First-principles data

We ran HSE06 on an O vacancy holding two H in amorphous In-Ga-Zn oxide (In:Ga:Zn = 2:1:2) (mean over sites) (remark: a learned potential made the glass; not checked against measurements) and found that its E<sub>a</sub>,min of a single metal-to-metal H hop, q = 0 is 0.55 eV. We ran HSE06 (relaxed in HSE06) on hydrogen interstitial (H_i) in a-In-Ga-Zn-O with In:Ga:Zn = 10:1:1 (per-site values, averaged) (remark: a learned potential made the glass; not checked against measurements) and found that its lowest one-hop O–O proton transfer barrier, q = +1 is 0.70 eV. When oxygen vacancy occupied by one hydrogen atom in amorphous InGaZnO<sub>4</sub> (quench rate 270 K/ps) (mean over 3 sites with 1 In + 1 Ga + 2 Zn around the site) is calculated with HSE06 (remark: a learned potential made the glass; not checked against measurements; in r2SCAN it would probably ionise first at some sites), the lowest E<sub>b</sub>, metal-bound H → OH, single hop, charge +1 is 1.49 eV. We ran DD-PBE0 on an intact H<sub>2</sub> molecule in the interstitial space of amorphous In–Ga–Zn oxide (In/Ga/Zn = 1/1/2) (mean across sites adjacent to voids) (remark: a learned potential made the glass; not checked against measurements) and found that its lowest single-hop barrier for H<sub>2</sub> dissociation into a metal-bound H and a hydroxyl in charge state 0 is 0.52 eV and its minimum E<sub>a</sub> for one intersite jump of H<sub>2</sub> (q = 0) is 0.90 eV. When an O vacancy with one H inside, in amorphous InZnO (cation ratio In:Zn = 1:3) (average, 4 sites, each with 2 In + 2 Zn around it) is calculated with HSE06 (remark: a learned potential made the glass; not checked against measurements; in r2SCAN it would probably ionise first at some sites), the lowest E<sub>b</sub>, metal-bound H → OH, single hop, charge +1 is 1.23 eV. When an O vacancy with one H inside, in amorphous InZnO (cation ratio In:Zn = 1:2) (per-site values, averaged) is calculated with HSE06 (relaxed in HSE06) (remark: a learned potential made the glass; not checked against measurements; in r2SCAN it would probably ionise first at some sites), the lowest E<sub>b</sub>, metal-bound H → OH, single hop, charge +1 is 1.30 eV and the E<sub>a</sub>,min of a single metal-to-metal H hop, q = +1 is 1.63 eV. When an O vacancy holding one H in amorphous In-Ga-Zn oxide (In:Ga:Zn = 4:1:1) (mean over 3 sites with 2 In + 1 Ga + 1 Zn around the site) is calculated with HSE06 (remark: a learned potential made the glass; not checked against measurements; in r2SCAN it would probably ionise first at some sites), the lowest E<sub>b</sub>, metal-bound H → OH, single hop, charge +1 is 1.30 eV. We ran HSE06 (relaxed in HSE06) on oxygen vacancy in amorphous gallium–zinc oxide (Ga:Zn atomic ratio 1:5) (per-site values, averaged) (remark: a learned potential made the glass; not checked against measurements) and found that its minimum activation energy for a single vacancy jump, charge state +2 is 0.78 eV. When hydrogen interstitial (H_i) in a-In-Ga-Zn-O with In:Ga:Zn = 3:1:1 (per-site values, averaged) is calculated with HISS (remark: a learned potential made the glass; not checked against measurements; in r2SCAN it would probably ionise first at some sites), the E<sub>a</sub>,min of a single metal-to-metal H hop, q = -1 is 0.83 eV. When oxygen vacancy in amorphous indium–zinc oxide (In:Zn atomic ratio 1:5) (mean over 4 sampled sites, local environment of O: 2 In + 2 Zn) is calculated with HSE06 (remark: a learned potential made the glass; not checked against measurements), the minimum activation energy for a single vacancy jump, charge state +2 is 0.48 eV. We ran HSE06 on O-site vacancy in amorphous quaternary In–Ga–Zn–O, In:Ga:Zn = 2:1:1 (mean over 3 sampled sites, local environment of O: 1 In + 2 Ga) (remark: a learned potential made the glass; not checked against measurements) and found that its minimum activation energy for a single vacancy jump, charge state +2 is 0.64 eV. When V_OH defect (one H inside an O vacancy) in a-In-Ga-Zn-O with In:Ga:Zn = 3:2:1 (mean over 4 sites with 2 In + 1 Ga + 1 Zn around the site) is calculated with HSE06 (remark: a learned potential made the glass; not checked against measurements; in r2SCAN it would probably ionise first at some sites), the lowest E<sub>b</sub>, metal-bound H → OH, single hop, charge +1 is 1.77 eV. We ran r2SCAN on an O vacancy holding two H in amorphous Ga-Zn oxide (Ga:Zn = 5:1) (per-site values, averaged) (remark: a learned potential made the glass; not checked against measurements) and found that its E<sub>a</sub>,min of a single metal-to-metal H hop, q = 0 is 0.90 eV, its lowest one-step barrier height ΔE‡ from a pair of M–H species to M–H plus hydroxyl (q = 0) is 1.43 eV and its minimum activation barrier for one-step recombination of two metal-bound H into H<sub>2</sub> at charge 0 is 1.41 eV. We ran DD-PBE0 on two H at a single O vacancy site in amorphous In Ga Zn oxide with In, Ga and Zn in the atomic ratio 3:1:2 (per-site values, averaged) (remark: a learned potential made the glass; not checked against measurements; in r2SCAN it would probably ionise first at some sites; a larger cell would probably lower r2SCAN's barrier at most sites) and found that its minimum activation barrier for one-step recombination of two metal-bound H into H<sub>2</sub> at charge 0 is 1.16 eV. When an O vacancy holding one H in amorphous In-Ga-Zn oxide (In:Ga:Zn = 1:4:1) (mean over 3 sites with 2 Ga + 1 Zn around the site) is calculated with HSE06 (remark: a learned potential made the glass; not checked against measurements), the lowest E<sub>b</sub>, metal-bound H → OH, single hop, charge +1 is 1.14 eV and the E<sub>a</sub>,min of a single metal-to-metal H hop, q = +1 is 2.40 eV. When interstitial H in amorphous In-Ga-O with an In/Ga atomic ratio of 1/1 (average, 13 sites, each with 1 In + 1 Ga around it) is calculated with HSE06 (remark: a learned potential made the glass; not checked against measurements; in r2SCAN it would probably ionise first at some sites), the E<sub>a</sub>,min of a single metal-to-metal H hop, q = -1 is 0.77 eV. We ran HSE06 on hydrogen interstitial (H_i) in a-In-Ga-Zn-O with In:Ga:Zn = 2:3:1 (mean over 4 sites with 1 In + 1 Ga + 1 Zn around the hydroxyl's O) (remark: a learned potential made the glass; not checked against measurements) and found that its lowest one-hop O–O proton transfer barrier, q = +1 is 0.54 eV. We ran HSE06 on an O vacancy holding one H in amorphous Ga-Zn oxide (Ga:Zn = 1:1) (mean over 4 sites with 1 Ga + 2 Zn around the site) (remark: a learned potential made the glass; not checked against measurements) and found that its lowest E<sub>b</sub>, metal-bound H → OH, single hop, charge +1 is 1.35 eV and its E<sub>a</sub>,min of a single metal-to-metal H hop, q = +1 is 1.72 eV. When interstitial H in amorphous Ga-Zn-O with an Ga/Zn atomic ratio of 2/1 (average of 9 sites where the hydroxyl oxygen has 1 Ga and 1 Zn neighbors) is calculated with HSE06 (remark: a learned potential made the glass; not checked against measurements), the lowest one-hop O–O proton transfer barrier, q = +1 is 0.92 eV. When interstitial H<sub>2</sub> in amorphous In-Ga-O (In:Ga = 1:5) (mean across sites adjacent to voids) is calculated with r2SCAN (remark: a learned potential made the glass; not checked against measurements), the minimum E<sub>a</sub> for one intersite jump of H<sub>2</sub> (q = 0) is 0.98 eV and the lowest single-hop barrier for H<sub>2</sub> dissociation into a metal-bound H and a hydroxyl in charge state 0 is 0.81 eV. We ran HISS on an interstitial H2 molecule in amorphous In-Zn oxide (In:Zn = 1:1) (mean over sites beside voids) (remark: a learned potential made the glass; not checked against measurements) and found that its lowest single-hop barrier for H<sub>2</sub> dissociation into a metal-bound H and a hydroxyl in charge state 0 is 0.51 eV and its minimum E<sub>a</sub> for one intersite jump of H<sub>2</sub> (q = 0) is 1.07 eV. We ran HSE06 on an O vacancy in amorphous In-Ga oxide (In:Ga = 2:1) (mean over 7 sites with 2 In + 1 Ga around the O site) (remark: a learned potential made the glass; not checked against measurements) and found that its minimum activation energy for a single vacancy jump, charge state +2 is 0.50 eV. When V_OH defect (one H inside an O vacancy) in a-In-Ga-Zn-O with In:Ga:Zn = 5:1:6 (per-site values, averaged) is calculated with HISS (remark: a learned potential made the glass; not checked against measurements; in r2SCAN it would probably ionise first at some sites), the lowest E<sub>b</sub>, metal-bound H → OH, single hop, charge +1 is 1.38 eV and the E<sub>a</sub>,min of a single metal-to-metal H hop, q = +1 is 1.41 eV. We ran DD-PBE0 on an O vacancy holding two H in amorphous In-Zn oxide (In:Zn = 5:1) (mean over sites) (remark: a learned potential made the glass; not checked against measurements; a larger cell would probably lower r2SCAN's barrier at some sites) and found that its lowest one-step barrier height ΔE‡ from a pair of M–H species to M–H plus hydroxyl (q = 0) is 1.09 eV.